DFT results

Crystal & Case & Method & Remark & Mean energy of the Sb p level in the conduction band (above the valence band edge) [eV] & Bottom of the Sb p level in the conduction band (above the valence band edge) [eV] & Top of the Sb p level in the conduction band (above the valence band edge) [eV] & Filling of the Sb p level in the conduction band [%] & Share on Sb of the Sb p level in the conduction band [%] \\
\hline
InGaZnO4 (R3m) with Sb on 25% of the Ga sites (3.1×10²¹ cm⁻³) & crystal with Ga and Zn in separate layers, periodic array of neutral dopants, at the undoped r2SCAN lattice, site symmetry m, no spin-orbit coupling & LAK on r²SCAN geometries & not checked against measurements & 3.86 & 3.15 & 4.67 & 0.0 & 37 \\